Simulation summary

Task: estimate the scalar-relativistic ωB97M-V result for the Cl + Br system (two neutral atoms in free space) (collision: head-on, energy: CM frame, electronic state: lowest found) (remark: not checked against measurements).
Answer: apsis of the collision at 1 eV 1.711 Å, apsis of the collision at 3 eV 1.638 Å, apsis of the collision at 10 eV 1.486 Å, apsis of the collision at 30 eV 1.288 Å, apsis of the collision at 100 eV 1.028 Å and apsis of the collision at 300 eV 0.763 Å

Q: What does rev-vdW-DF2 give for SiCl adsorbed on Rh(111) (remark: this method missed its lab check)?
A: The formation energy taking SiH4(g), HCl(g) and H2(g) as reference states is -2.87 eV.

Q: What does scalar-relativistic Hartree-Fock give for the He + Ar system (two neutral atoms in free space) (lowest-lying state found, classical elastic scattering, repulsive part of the interaction, vs. relative kinetic energy) (remark: the same calculation in r2SCAN missed its lab check on noble gases' repulsion below 80 eV)?
A: The momentum transfer cross-section σmt at a collision energy of 100 eV is 1.29 Å², the momentum transfer cross-section σmt at a collision energy of 300 eV is 0.569 Å², the momentum transfer cross-section σmt at a collision energy of 1000 eV is 0.191 Å² and the momentum transfer cross-section σmt at a collision energy of 3000 eV is 0.0553 Å².

Q: What does DD-PBE0 on HSE06 geometries give for a v_O-Si_Hf pair in monoclinic HfO2 (charge -1, spin 1/2, on the O site with 3 Hf at a mean 2.08 Å, about C1 symmetry, nucleus: O with 3 Hf at 2.06 to 2.11 Å, 2.83 Å from the atom with the most spin)?
A: The ¹⁷O Fermi contact term is -36.8 MHz, the b(¹⁷O) in A∥ = a + 2b is -3.96 MHz, the ¹⁷O quadrupole coupling constant is 1.12 MHz and the Voronoi spin population of the atom is 0.044 electrons.

Task: estimate the HSE06 on r²SCAN geometries result for an In atom (neighbours O at 2.09, 2.19, 2.21, 2.26, 2.32 and 2.34 Å; nearest metal Zn at 3.00 Å; 5.55 Å from the defect) at an O vacancy (charge +1; the missing O was bonded to 1 In, 1 Ga and 1 Zn; nearest metals In at 2.1 Å, Ga at 2.2 Å, Zn at 2.4 Å, Zn at 3.2 Å and Ga at 3.2 Å) in amorphous phase of In-Ga-Zn-O with 1:3:6 cation stoichiometry (remark: not checked against measurements; a learned potential made the glass; it may ionize in a larger cell; this method's Ga and In couplings were 30 to 70% too small in two measured radicals; the isotropic part lacks core polarization; this form is never the stable one in HSE06).
Answer: ¹¹⁵In isotropic hyperfine coupling constant 201 MHz, A_min(¹¹⁵In) (hyperfine principal value of smallest magnitude) 197 MHz, ¹¹⁵In hyperfine interaction along the principal axis of second-strongest coupling 197 MHz and A_max(¹¹⁵In) (hyperfine principal value of largest magnitude) 210 MHz

Task: estimate the r2SCAN meta-GGA result for Al on Y's site next to interstitial H in cubic Y2O3 [Ia-3] (charge +1, C1 symmetry, local vibrational mode: the highest of 6, mainly a stretch of O-H) (remark: the structure may be metastable in r2SCAN; rough, as the stretch pulls hard on its neighbours).
Answer: harmonic frequency shift on replacing the defect's hydrogen with deuterium -889.9 cm-1, harmonic H/D frequency ratio with the defect's H replaced by D 1.371 and harmonic wavenumber shift Δν for ¹⁸O-for-¹⁶O substitution at one oxygen atom 0.98 Å from the defect's hydrogen -11.6 cm-1

Q: What does r²SCAN+rVV10 give for regular Ga-O bond near the a-Al2O3/a-In3GaZn2O8 interface (0.4 Å into the amorphous Al2O3 from interface 1, total charge 0, reaction: Ga-O + NH3 → Ga-NH2 + H-O) (remark: one path at one site in one model; not checked against measurements)?
A: The initial-state energy on the reaction path, measured from the bare neutral site and isolated NH3 is -0.18 eV.

Task: estimate the rev-vdW-DF2//r²SCAN+rVV10 result for the reaction [C2H3O2]* + AlMe2(OiPr) → Me* + [C2H3O2]AlMe(OiPr)* (AlMe2(OiPr) = isopropoxodimethylaluminium) at a full inhibitor layer of acetic acid (bound by AcOH → C2H3O2* + ½ H2; 7.4 per nm²), less one molecule per cell, on clean (110) surface of tungsten (1.48 nm² supercell) (remark: not checked against measurements).
Answer: ETS relative to the separated reactants 1.99 eV, barrier height measured from the adsorbed state 2.36 eV and reaction energy with the products still adsorbed, referenced to the separated reactants 1.24 eV

Q: What does r2SCAN meta-GGA give for an H atom (neighbours In at 1.78 Å (which has 3 O), In at 2.10 Å (4 O); nearest O at 2.60 and 2.68 Å) at an O vacancy holding two H (charge 0; as two H on metals; the missing O was bonded to 4 In; nearest metals In at 2.0 Å, In at 2.1 Å, In at 2.9 Å, In at 3.2 Å and In at 3.6 Å) in glassy In2O3 (remark: such values missed their lab check, which had only other elements; a learned potential made the glass; the structure isn't a minimum in HSE06)?
A: The ²H quadrupolar coupling constant (C_Q) is 0.059 MHz and the ηQ is 0.21.

Q: What does DD-r²SCAN give for a H_i-P_N pair in wurtzite GaN (lowest-energy configuration for each charge state) (remark: not checked against measurements)?
A: The trace of the relaxation volume tensor for q = -1, EF at the VBM is 18.2 Å^3, the relaxation volume in charge state -1 with the Fermi level at the conduction band minimum is 12.1 Å^3, the ∂E^f/∂ε_biax, (001) plane, tensile ε > 0, q = -1, EF = VBM is -290 meV/%, the strain derivative of the defect formation energy for uniaxial stress along [100] (tensile strain positive), charge state -1, EF at the VBM, minimum over defect orientations is -99 meV/% and the maximum strain derivative of the defect formation energy over orientations, uniaxial tension along [100], charge state -1, Fermi level at the VBM is -97 meV/%.

Q: What does r²SCAN+rVV10 give for La-doped polar orthorhombic Hf0.5Zr0.5O2 (Pca2₁) with La on 6.25% of cation sites and charge-compensating vacancies on 1.56% of O sites (film orientation (001), -3% biaxial strain, Hf15Zr15La2O63 simulation cell, one quasi-random structure)?
A: The La effective coordination number is 6.8, the average bond distance of La to its bonded neighbors is 2.395 Å, the Hf effective coordination number is 6.7, the average bond distance of Hf to its bonded neighbors is 2.110 Å, the Zr effective coordination number is 6.5 and the average bond distance of Zr to its bonded neighbors is 2.118 Å.

Q: What does rev-vdW-DF2//r²SCAN+rVV10 give for the etch step *RuOF2 + *F → RuOF3(g) (the Ru is an adatom, and takes F from the terrace) on Ru(0001) with 4.0 F per nm² on its terrace (1.01 nm² cell) (remark: not checked against measurements; other bonds change too)?
A: The reaction energy to the adsorbed products, before desorption is 0.07 eV.

Task: estimate the binary-encounter-Bethe (BEB) theory on Hartree-Fock orbitals with an ωB97M-V threshold result for gaseous CClBr3 (name: tribromochloromethane) (remark: not checked against measurements).
Answer: total EI cross section (12 eV) 0.394 Å², total EI cross section (15 eV) 2.66 Å², total EI cross section (20 eV) 6.58 Å², total EI cross section (30 eV) 11.6 Å², total EI cross section (50 eV) 15.4 Å² and total EI cross section (70 eV) 15.9 Å²

Q: What does ωB97M-V//ωB97X-D3(BJ) give for gaseous Mn(MeCp)(CO)2 (name: dicarbonyl(methylcyclopentadienyl)manganese) (remark: a ground state's spin is unsure; spin-contaminated)?
A: The change in anion energy upon geometry optimization from the neutral structure is -0.27 eV.

Task: estimate the r2SCAN meta-GGA result for the asymmetric 54.0° grain boundary (-2 -11 8)/(-4 -1 2) (Σ63) in bcc Mo.
Answer: excess volume per unit area 0.21 Å and minimum Mo-Mo internuclear distance 2.42 Å

Q: What does r²SCAN+rVV10 give for a surface Co atom (bonded to 7 Si, and to Si of the adsorbate; 0.5 Å below the adsorbate-free surface's top heavy atom; one of 2 alike) beside reacted trisilylamine (split into H7NSi3 (on Co and Si), H (on Co) and H (on Co and Si)) on uncovered (111) face of CoSi2 with a terminal silicon–cobalt–silicon trilayer (surface coverage 0.91 nm⁻²) (remark: other products may be lower)?
A: The distance from Co to its nearest bonded Si neighbour is 2.23 Å, the longest Co-Si bond distance is 2.42 Å and the cobalt–silicon bond distance to the adsorbate is 2.26 Å.